| Formula | Space group | Functional | Result |
|---|---|---|---|
| La-Au-Ga compound La$_{2}$AuGa$_{2}$ | C2/m, #12 | r²SCAN | unscreened Drude plasma frequency ħω_p 2.26 eV; lowest principal unscreened plasma frequency 1.66 eV; first (lowest) plasmon energy 12.55 eV; −ε′/ε″ (633 nm) 0.02; absorptance averaged over the solar spectrum in the opaque limit 45 %; visible light transmission (VLT) through a 10 nm film 27 % |
| tin sulfide Sn$_{4}$S$_{5}$ | I4/m, #87 | r²SCAN+rVV10 | unscreened Drude plasma frequency ħω_p 3.73 eV; lowest principal unscreened plasma frequency 3.38 eV; first (lowest) plasmon energy 1.26 eV; spectral width of the transmission window above the plasmon 0.00 eV; absorptance averaged over the solar spectrum in the opaque limit 56 %; visible light transmission (VLT) through a 10 nm film 35 % |
| La-Ni-Ga compound LaNiGa | Pnma, #62 | r²SCAN | unscreened Drude plasma frequency ħω_p 2.81 eV; lowest principal unscreened plasma frequency 2.47 eV; first (lowest) plasmon energy 13.18 eV; absorptance averaged over the solar spectrum in the opaque limit 43 %; visible light transmission (VLT) through a 10 nm film 20 %; width of the photon-energy range with hyperbolic dispersion 0.00 eV |
| La-Rh-Al compound La$_{2}$Rh$_{3}$Al$_{9}$ | Cmcm, #63 | r²SCAN | unscreened Drude plasma frequency ħω_p 2.80 eV; lowest principal unscreened plasma frequency 2.10 eV; first (lowest) plasmon energy 15.53 eV; absorptance averaged over the solar spectrum in the opaque limit 49 %; visible light transmission (VLT) through a 10 nm film 18 %; width of the photon-energy range with hyperbolic dispersion 0.00 eV |
| W-Ir-Zn compound WIr$_{2}$Zn$_{2}$ | Cmmm, #65 | r²SCAN | unscreened Drude plasma frequency ħω_p 6.16 eV; lowest principal unscreened plasma frequency 5.35 eV; first (lowest) plasmon energy 14.15 eV; −ε′/ε″ (633 nm) 0.03; absorptance averaged over the solar spectrum in the opaque limit 38 %; visible light transmission (VLT) through a 10 nm film 17 % |
| rubidium lithium copper fluoride (RbLi4Cu3F12) | Im-3, No. 204 | r²SCAN | unscreened Drude plasma frequency ħω_p 0.18 eV; onset of interband transitions 3.22 eV; absorptance averaged over the solar spectrum in the opaque limit 93 %; visible light transmission (VLT) through a 10 nm film 94 %; mean imaginary part of the interband dielectric function from 800 to 2500 nm 0.08 |
| Sr2Pd4Sn3 | Cmce | r²SCAN | unscreened Drude plasma frequency ħω_p 3.72 eV; lowest principal unscreened plasma frequency 3.64 eV; first (lowest) plasmon energy 12.07 eV; −ε′/ε″ (633 nm) 0.77; absorptance averaged over the solar spectrum in the opaque limit 37 %; visible light transmission (VLT) through a 10 nm film 42 % |
| PuOs2 | P63/mmc | r²SCAN | unscreened Drude plasma frequency ħω_p 2.90 eV; lowest principal unscreened plasma frequency 2.63 eV; first (lowest) plasmon energy 15.55 eV; −ε′/ε″ (633 nm) 0.03; absorptance averaged over the solar spectrum in the opaque limit 36 %; visible light transmission (VLT) through a 10 nm film 13 % |